Task: estimate the RPBE on r²SCAN+rVV10 geometries result for a shorted Hf0.5Zr0.5O2-based FeCAP (Pca21 phase, (111) orientation) with Ir(111) electrodes (6 cation planes thick, ordered alloy, fcc Ir strained to fit the film, abrupt single-domain model, polarization counted from cubic fluorite, with 1 O removed for each outermost cation at its top interface, polarized away from the top interface) (remark: the same calculation in HSE06 missed its lab check).
Answer: Schottky barrier for electrons ΦBn (P away from the contact) 1.46 eV, electron barrier height for polarization directed toward the interface 1.96 eV, p-type SBH (polarization away from the interface) 2.67 eV and p-type Schottky barrier with polarisation pointing towards the interface 2.17 eV

Task: estimate the r²SCAN ΔSCF on HSE06 geometries result for a Si atom (bonded to 1 H at 1.78 Å and 4 C at 1.90 to 1.95 Å; bonded to the added H; 6.8 Å into the 4H-SiC from the interface) at interstitial H (charge -1; 6.8 Å into the 4H-SiC from the interface) in a stack of nitrided SiO2 on 4H-SiC(11-20) (remark: atoms' shifts narrowly missed their lab check; one small model of the interface; the frozen core made Si's shifts 12% too large in test molecules).
Answer: ΔBE(Si 2p) vs. the interior average of defect-free 4H-SiC -0.54 eV

Task: estimate the hybrid DFT (HSE06) result for the point defect Os_Ge in tetragonal germanium oxide (net magnetization 0 μB (q = +2), 1 μB (q = +1)) (remark: such energies were too low in their lab check).
Answer: Eem for electron capture at q = +2 (vertical, if radiative) 2.19 eV, vertical defect-to-conduction-band transition energy, initial charge +1 3.69 eV, vertical PL energy, valence band hole captured by the defect at q = +1 0.08 eV and vertical optical ionization energy, hole to the valence band, initial charge state +2 1.58 eV

Q: What does r²SCAN-D4//ωB97X-D3(BJ) give for the gas-phase reaction MoOCl4 + CH3SH → MoO(CH3S)Cl3 + HCl (remark: the same calculation in ωB97M-V missed its lab check on activation energies)?
A: The enthalpy of the singlet transition state relative to the separated reactants at 298 K is -0.4 kJ/mol.

Task: estimate the DFT (r2SCAN) result for W diffusion along the coincidence interface of Rh(111) with Si-terminated 3C-SiC(111) (commensurate 4:3 interface supercell, rotated 30°, SiC strained 0.7%/0.7%) (remark: this method missed its lab check; an idealized interface).
Answer: E(substitutional W) − E(most stable W state there) 0.00 eV and energy of the W_Rh–V_Rh pair relative to the most stable W state there 1.26 eV

Task: estimate the PBEsol ΔSCF on r²SCAN+rVV10 geometries result for a Cl atom (bonded to Si) of intact adsorbed SiHCl3 on bare Al(111) (coverage 0.91 per nm²) (remark: its lab check passed, but had no case like this; partly dissociated, with a bond stretched by over 18%; at best metastable, as a reacted form is lower; a charge-transfer final state, so the main line may lie higher).
Answer: Cl 2p3/2 core-level binding energy relative to EF (calibrated against one experimental peak) 199.19 eV

Task: estimate the r²SCAN+rVV10 result for a surface O atom (bonded to Si, and to Si of the adsorbate; 0.8 Å below the adsorbate-free surface's top heavy atom) beside reacted SiMe3(NMe2) (split into C3H9Si (on O) and C3H9N (with CH3 from the slab, with no bond to the surface)) on α-cristobalite SiO2(101) with 4.9 OCH3 per nm² (coverage 0.61 per nm²) (remark: other products may be lower).
Answer: bond length d(O-Si) 1.60 Å and surface–adsorbate O–Si bond length 1.66 Å

Task: estimate the HISS result for interstitial H near the interface of Al2O3 on cation-terminated In0.5Ga0.5As(001) (7.3 Å into the In0.5Ga0.5As from interface 1, the upper cation-terminated (001) face of In0.5Ga0.5As against Al2O3, bonded to 1 As at charge +1, bonded to 1 Ga at charge -1, Fermi level at the VBM of In0.5Ga0.5As, against H2 molecules) (remark: one site in one model; not checked against measurements).
Answer: defect formation energy E_f for q = +1 0.49 eV, defect formation energy E_f for q = 0 1.74 eV and defect formation energy E_f for q = -1 2.41 eV

Task: estimate the RPBE on PBEsol geometries result for V on Ta's site at the 1/2⟨111⟩ screw dislocation in Ta (Im-3m) (Burgers vector 1/2⟨111⟩, line along ⟨111⟩, one defect per 8.5 Å of line) (remark: the same calculation in r2SCAN missed its lab check).
Answer: Eb to the dislocation, positive if attractive 0.08 eV

Q: What does PBEsol on r²SCAN geometries give for vacancy-mediated beryllium diffusion in V2N (divanadium nitride) (P-31m) (occupying the V lattice site, associated with a missing V atom) (remark: not checked against measurements; a structure wasn't relaxed in its final electronic state)?
A: The impurity–vacancy binding energy (positive if attractive) is 0.38 eV.

Q: What does r²SCAN on r²SCAN+rVV10 geometries give for intact adsorbed ZrCl4 on TiN(111) with a full NH adlayer extending the nitrogen sublattice (surface coverage 1.08 nm⁻²) (remark: an idealized termination)?
A: The work function of the adsorbate-covered surface is 5.81 eV.

Q: What does DFT (PBEsol) give for the band of the bend of CH bonded to two C and Ru (mixed with the C-C stretch of CH bonded to two C and Ru; the highest in wavenumber of 6 such; 2 modes per cell) at the reacting site after the step Si-H* + RuCp2 → Si-Ru(C5H5)* + CpH on dimerized Si(100) slab (2×1 reconstruction, one terminal H per dimer atom) (1.2 nm² supercell) (remark: not checked against measurements; the product may have lower forms; rough, from few k-points)?
A: The IIR per cell (in-plane, x + y) is 48 km/mol.

Task: estimate the r²SCAN with HSE06 band edges result for the point defect Ca_Ga in corundum-type gallia (using elemental reference phases for the atomic chemical potentials) (remark: not checked against measurements).
Answer: formation energy for EF in the middle of the band gap -0.24 eV and preferred defect charge q with the electron chemical potential at mid-gap -1 e

Q: What does hybrid DFT (HSE06) give for the point defect Mo_Al in rhombohedral perovskite lanthanum aluminum oxide?
A: The nearest-neighbour Mo–O distance, charge state 0 is 2.03 Å, the off-center displacement of Mo (charge state 0) is 0.00 Å, the nearest-neighbour Mo–O distance, charge state -1 is 2.07 Å and the off-center displacement of Mo (charge state -1) is 0.00 Å.

Q: What does DFT (r2SCAN) give for an O atom (bonded to 1 In, 1 Ga and 1 Zn; 3.17 Å from the defect) at an O vacancy (charge +2; the missing O was bonded to 1 In, 1 Ga and 1 Zn; nearest metals In at 2.3 Å, Zn at 2.7 Å, Zn at 2.7 Å, Ga at 3.2 Å and Ga at 3.4 Å) in amorphous indium gallium zinc oxide with an atomic ratio of In:Ga:Zn = 4:2:3 (remark: not checked against measurements; a learned potential made the glass; includes a lasting rearrangement of the glass; without the cell's charged background, about 0.2 eV higher per unit of positive charge; with the core hole its sign may differ)?
A: The O 1s binding energy shift in the initial-state approximation, relative to the O mean in the pristine film is -0.38 eV and the O 1s binding energy shift in the initial-state approximation, relative to the same atom without the defect is -0.26 eV.

Task: estimate the PBEsol ΔSCF on r²SCAN geometries result for a nearest-neighbor Zn_Cu–Zn_Cu pair in cuprite dicopper oxide (charge 0, atom: O with 3 Cu at 1.82 to 1.89 Å and 1 Zn at 1.96 Å, 2.0 Å from the defect) (remark: such values missed their lab check; less sure, as charge may have moved towards the hole).
Answer: binding-energy shift of the O 1s photoemission peak from its position in the defect-free material -0.45 eV

Task: estimate the rev-vdW-DF2//r²SCAN+rVV10 result for the reaction F* + H* → HF(g) (recombinative desorption) at two neighbouring top atoms (Ge-F and Ge-H) on otherwise H-passivated Ge(111) surface (surface cell area 1.25 nm²) (remark: not checked against measurements).
Answer: energy change of reaction, final state = separated products 1.60 eV, energy change of reaction up to the adsorbed products 1.30 eV and product desorption energy 0.30 eV

Task: estimate the DFT (r2SCAN) result for a Ga atom (bonded to 4 O; 3.81 Å from the defect) at an O vacancy (charge +2; the missing O was bonded to 3 Ga; nearest metals Ga at 1.7 Å, Ga at 2.3 Å, Ga at 2.3 Å, Ga at 3.4 Å and Ga at 3.6 Å) in amorphous indium gallium zinc oxide with an atomic ratio of In:Ga:Zn = 1:4:1 (remark: such values missed their lab check; a learned potential made the glass; the sign means little, as η is near 1).
Answer: C_Q(⁷¹Ga) 15.4 MHz and ηQ 0.96

Task: estimate the RPBE on rescaled r²SCAN geometries result for interstitial F in Nb (Im-3m) (under 1 bar each of HF and H2, if no compound forms) (remark: not checked against measurements).
Answer: log10 of the equilibrium concentration of dissolved F in atoms per host atom at 100 °C -20.9, log10 of the equilibrium concentration of dissolved F in atoms per host atom at 400 °C -13.3 and log10 of the equilibrium concentration of dissolved F in atoms per host atom at 800 °C -9.7

Q: What does HSE06 on r²SCAN geometries give for an O atom (bonded to 1 In, 1 Ga and 1 Zn at 1.95 to 2.15 Å) in amorphous In-Ga-Zn oxide (In:Ga:Zn = 3:2:1) (defect-free, quenched sample 4) (remark: such values missed their lab check; a learned potential made the glass)?
A: The ¹⁷O quadrupole coupling constant (C_Q) is 3.63 MHz.

Q: What does hybrid DFT (HSE06) give for a nearest-neighbor F_C–Ti_Si pair in 4H-carborundum (4H polytype, charge 0, spin 1/2, on the hexagonal site of Si and the quasi-cubic site of C, about Cs symmetry, nucleus: Si with 4 C at 1.86 to 1.91 Å, 3.09 Å from the atom with the most spin, mean of 2 alike) (remark: the isotropic part lacks core polarization)?
A: The smallest-magnitude principal value of the ²⁹Si hyperfine tensor is -6.94 MHz, the intermediate-magnitude principal value of the ²⁹Si hyperfine tensor is -7.78 MHz and the largest-magnitude principal component of A(²⁹Si) is -8.18 MHz.

Q: What does DFT (r2SCAN) give for Ge on Al's site next to La on Al's site in α-Al2O3 (R-3c) (charge -1, atom: Al with 6 O at 1.90 to 1.94 Å, 3.2 Å from the defect)?
A: The net Bader charge on Al in the ground state is 2.52 e and the change in Al Bader charge relative to the perfect crystal is 0.00 e.

Q: What does hybrid DFT (HSE06) give for the point defect N_O in o-hafnium dioxide (Pca21) (at the O site with 3 Hf neighbors (average distance 2.10 Å), spin moment 1 μB in the 0 charge state and 0 μB in the -1 charge state, with the -1 charge state in a metastable structure) (remark: such values missed their lab check)?
A: The Franck–Condon relaxation energy in charge state 0 after a vertical transition from charge state -1 is 1.20 eV, the Huang–Rhys factor on the q = 0 potential energy surface, starting from the q = -1 structure is 35, the effective harmonic phonon energy of the q = 0 potential energy curve in the 0/-1 configuration coordinate diagram is 29 meV, the Franck–Condon relaxation energy in charge state -1 after a vertical transition from charge state 0 is 1.22 eV, the Huang–Rhys factor on the q = -1 potential energy surface, starting from the q = 0 structure is 34 and the effective harmonic phonon energy of the q = -1 potential energy curve in the 0/-1 configuration coordinate diagram is 31 meV.

Task: estimate the transition-state theory on r²SCAN+rVV10 result for the etch step (*N)Si(OH)3 + H2O(g) → *NH + Si(OH)4(g) (H2O breaking the last Si-N back bond; once the site has reacted with 2 H2O) on β-Si3N4(0001) with 6.0 OH and 6.0 NH per nm² (1.50 nm² cell) (remark: this method missed its lab check on barriers; the reference surface relaxed to a lower form; the surface is metastable, as it has a lower form).
Answer: log10 reaction rate (s⁻¹ per free site, from gas, 1 Torr, 25 °C) -18.1, log10 reaction rate (s⁻¹ per free site, from gas, 1 Torr, 250 °C) -9.7, log10 reaction rate (s⁻¹ per free site, from gas, 1 Torr, 600 °C) -5.1, common logarithm of the rate coefficient in s⁻¹ for crossing the barrier from the adsorbed state at 25 °C -17.8, common logarithm of the rate coefficient in s⁻¹ for crossing the barrier from the adsorbed state at 250 °C -4.9 and common logarithm of the rate coefficient in s⁻¹ for crossing the barrier from the adsorbed state at 600 °C 2.0